First-principles data

formula, symmetry, theory, density [g/cm3], average nearest-neighbor distance [angstrom], cell parameter a [angstrom], unit-cell parameter c [angstrom], mean distance between the tin site and the 4 closest atoms [angstrom]
Sn2Zn5S7, R3m, r2SCAN meta-GGA, 4.166, 2.400, 3.824, 74.47, 2.788